DFT results

rhombohedral CaHgO2 in R-3m (temperature: 300, bands: hse06, doping: 19) was studied in r2SCAN's bands fitted to HSE06's (with spin-orbit coupling), where its HSE06+SOC band gap of the bands used (negative for band overlap) equals 3.79 eV.
hexagonal PbTe (lead telluride) in P63/mmc (temperature: 600, bands: hse06, doping: 20) was studied in r2SCAN's bands fitted to HSE06's (with spin-orbit coupling), where its HSE06+SOC band gap of the bands used (negative for band overlap) equals 0.02 eV.
Within r2SCAN's bands fitted to HSE06's (with spin-orbit coupling), hexagonal Li4BaSb2 in P63/mmc (temperature: 600, bands: hse06, doping: 20) is found to have a HSE06+SOC band gap of the bands used (negative for band overlap) of 0.94 eV.
Within r2SCAN's bands fitted to HSE06's (with spin-orbit coupling), trigonal YCuTe2 in P3m1 (temperature: 600, bands: hse06, doping: 20) is found to have a HSE06+SOC band gap of the bands used (negative for band overlap) of 0.87 eV.
Within r2SCAN's bands fitted to HSE06's (with spin-orbit coupling), Mg2RuH4 in Cmcm (temperature: 600, bands: hse06, doping: 20) is found to have a HSE06+SOC band gap of the bands used (negative for band overlap) of 1.62 eV.
ZrCl3 in C2/m (temperature: 600, bands: hse06, doping: 20) was studied in r2SCAN's bands fitted to HSE06's (with spin-orbit coupling), where its HSE06+SOC band gap of the bands used (negative for band overlap) equals 1.18 eV.